Q: What does r2SCAN meta-GGA give for TiTaNi (space group Fmmm, No. 69)?
A: The a-axis length is 4.869 Å, the lattice parameter b is 8.396 Å, the unit cell dimension c is 8.817 Å, the calculated density is 10.60 g/cc and the nearest-neighbor distance averaged over all atoms is 2.541 Å.

Q: What does HLE17 give for MgScGaO₄ (space group Imma, No. 74)?
A: The computed min. direct gap is 3.594 eV.

Task: estimate the RS-DDH result for MgCd₂HgS₄ (space group Pm, No. 6).
Answer: computed energy band gap 2.39 eV

Task: estimate the GGA-PBEsol result for PbMgSnSe₃ (space group Imm2, No. 44) (remark: without LO-TO splitting).
Answer: highest optical phonon frequency at Γ 212 cm-1

Task: estimate the PET-OMat-S (machine-learned potential) result for TaVMoRu (space group F-43m).
Answer: wavenumber of the lowest-lying optical phonon at the Brillouin zone centre (negative if imaginary) 181.4 cm-1

Task: estimate the SCAN+rVV10 result for Sc₂InAlGaN₅ (space group Cm, No. 8).
Answer: directionally averaged hole effective mass (harmonic mean) 0.648 m0

Q: What does vdW-DF2 give for SrCaRh₂Ge₂ (space group P4mm, No. 99) (remark: doubtful: it includes the strain energy of another functional's geometry)?
A: The formation energy from the elements is -0.63 eV/atom.

Task: estimate the DFT-LDA result for AuSeCl (space group P1̄, No. 2).
Answer: computed min. direct gap 0.719 eV